{"compound": "methylated amorphous SiO2 (a model of SiOCH), with 2.8 Si-CH3 and 1.4 OH per nm²", "system": "reaction O-[C3H9Si]* + HfCl4 → O-HfCl3* + [C3H9Si]Cl at a full inhibitor layer of (dimethylamino)trimethylsilane (bound by SiMe3(NMe2) + H* → SiC3H9* + C2H7N; 0.7 per nm²), 1.45 nm² cell", "method": "optB88-vdW//r2SCAN+rVV10", "remark": "not checked against measurements; one patch of a glass that a learned potential made; the slab may have a lower form", "E_TS − E(separated reactants) [eV]": 0.81, "E_TS − E_IS, with the adsorbed state as initial state (IS) [eV]": 1.42, "adsorbed-product state energy with respect to the isolated reactants [eV]": -0.65, "ΔE_rxn (separated reactants → separated products) [eV]": 0.02}